C_O with added F near the a-SiO₂/a-InGaZnO₄ interface (in the amorphous InGaZnO₄, 1.7 Å away from interface 1) was studied in HSE06 (remark: one site in one model; the passivant doesn't stay bonded at the defect; this method missed its lab check), where its A_iso(C1̄3) at the site of maximum spin density, q = +4 equals 546.1 MHz.

extra C atom at an interstitial site near the SiO₂/Si₃N₄ interface (1.3 Å into the amorphous SiO2 from interface 2, bonded to 1 N + 1 O + 1 Si at charge +2, bonded to 1 O + 2 Si at charge -2) was studied in HSE06 (remark: one site in one model; its depth differs with its charge; this method missed its lab check), where its A_iso(C1̄3) at the site of maximum spin density, q = +1 equals 120.9 MHz.

the C interstitial near the SiO₂/4H-SiC(11̄00) interface (2.4 Å into 4H-SiC from interface 1, configuration with 1 C + 2 Si neighbours in the +2 state and 1 C + 3 Si in the -2 state) was studied in HSE06 (remark: one site in one model; its depth differs with its charge; this method missed its lab check), where its A_iso(C1̄3) at the site of maximum spin density, q = -1 equals 70.7 MHz.